| Formula | Case | Functional | Remark | Result |
|---|---|---|---|---|
| gaseous WClBr4 | name: tetrabromochlorotungsten | G0W0@ωB97X-D3(BJ)//ωB97X-D3(BJ) | not checked against measurements | binding energy of occupied level 19 counted down from the HOMO, degenerate levels counted once 26.0 eV |
| gaseous NiCp(allyl) | name: (allyl)(cyclopentadienyl)nickel | G0W0@ωB97X-D3(BJ)//ωB97X-D3(BJ) | not checked against measurements | binding energy of occupied level 19 counted down from the HOMO, degenerate levels counted once 25.3 eV; binding energy of occupied level 20 counted down from the HOMO, degenerate levels counted once 26.8 eV |
| gaseous TiCp(OMe)3 | name: (cyclopentadienyl)trimethoxotitanium | G0W0@ωB97X-D3(BJ)//ωB97X-D3(BJ) | not checked against measurements | binding energy of occupied level 19 counted down from the HOMO, degenerate levels counted once 27.3 eV; binding energy of occupied level 20 counted down from the HOMO, degenerate levels counted once 29.6 eV |